Simulation summary

Task: estimate the r²SCAN+rVV10 result for the (120) surface of CsAsTe (I-4).
Answer: E_surf 0.16 J/m^2

Task: estimate the r2SCAN result for the (012) surface of Mn3Fe4Pd (Fmmm).
Answer: E_surf 1.86 J/m^2

Q: What does r²SCAN+rVV10 give for the (100) surface of Cs2HgSnTe4 (I-42m)?
A: The E_surf is 0.28 J/m^2.

Task: estimate the r2SCAN result for the (100) face of CsVWO6 (Ima2).
Answer: E_surf 0.60 J/m^2

Q: What does r2SCAN give for the (10-11) face of MnNi3Al4 (R-3m)?
A: The E_surf is 1.66 J/m^2.

Q: What does r2SCAN give for the (331) face of MnCo2P (Fm-3m)?
A: The E_surf is 1.90 J/m^2.

Task: estimate the r2SCAN result for the (111) face of Cs2NbVS5 (Cm).
Answer: E_surf 0.16 J/m^2

Q: What does r2SCAN give for the (331) surface of Sr2CoPd6 (Fm-3m)?
A: The E_surf is 1.22 J/m^2.